First-principles data

Crystal	Space group	Method	Result
B9BaLiO15	R3c	r2SCAN	electric field gradient (EFG) V_zz at lithium nuclei 0.29 ×10²¹ V/m²; Li-site field-gradient asymmetry parameter 0.00; abs(C_Q) for Li 0.283 MHz; highest-frequency Li NQR line 0.142 MHz; electric field gradient (EFG) V_zz at barium nuclei 9.13 ×10²¹ V/m²; Ba-site field-gradient asymmetry parameter 0.00
AuNb4Ta	P2/m	r2SCAN	average Bader charge of Ta 0.05 e; average Bader charge of Nb 0.28 e; average Bader charge of Au -1.16 e